DFT results

Calculations on Au$_2$RbCsTe$_2$Se$_4$ (space group C2) with r2SCAN yield a mean distance from Cs to its 9 nearest neighbours of 3.766 Å and a mean distance from Rb to its 9 nearest neighbours of 3.748 Å.